Simulation summary

orthorhombic tantalum tungsten nitride TaWN₂ [Imm2], neutral tantalum on the tungsten site, 32-atom host supercell by DFT (r2SCAN) => density of states within about 0.4 eV of the Fermi energy 0.331 states/eV per atom
orthorhombic molybdenum vanadium rhenium sulfide Mo₂VReS₈ [Pmm2] by optB88-vdW => density of states within about 0.4 eV of the Fermi energy 0.442 states/eV per atom